Computed values

## gaseous Ni(MeCp)2⁺, doublet, cation of: bis(methylcyclopentadienyl)nickel
ωB97X-D3(BJ) results
shortest distance from the central nickel atom to a ligand carbon atom: 2.081 Å
longest centre–ligand distance r_max(Ni–C): 2.123 Å
MeCp-Ni-MeCp angle: 180 degrees

## gas-phase dissociative ionization e⁻ + Rh(hfac)(C2H4)2 → Rh(C2H4)2 + hfac⁺ (rearranged) + 2 e⁻, hfac: hexafluoroacetylacetonato
ωB97M-V//ωB97X-D3(BJ) results
remark: not checked against measurements
thermodynamic threshold (T = 0 K): 13.98 eV

## α-cristobalite SiO2(101) with 4.9 single silanols per nm², C atom (in C2H6InO3; bonded to 2 H, O and In) of the adsorbed product of the step O-InMe2* + O3 → O-InMe(CH2-OOOH)* (earlier: InMe3 binds at O-H and loses Me as CH4), coverage 0.61 per nm²
r²SCAN on r²SCAN+rVV10 geometries results
remark: the product may have lower forms
ground-state q_Bader(C): 0.08 e
QTAIM charge of C in the presence of the core hole, including the hole's charge: -0.63 e
extra electrons in the adsorbate's Bader volumes with the core hole relative to the ground state (overestimate of charge transfer): 0.12

## CSi (F-43m), Si-on-C antisite at the Si core of a Lomer dislocation, Burgers vector 1/2⟨110⟩, line along ⟨110⟩, glide plane (001), core structure: 5/7 ring, one defect per 12.3 Å of line
HSE06 on r²SCAN geometries results
remark: the same calculation in r2SCAN missed its lab check in Si; the crystal between the cell's cores is strongly sheared
binding energy to the dislocation (positive = attractive) at a Fermi level 0.34 eV above the VBM: 4.71 eV
binding energy to the dislocation (positive = attractive) at a Fermi level 2.18 eV above the VBM: 4.36 eV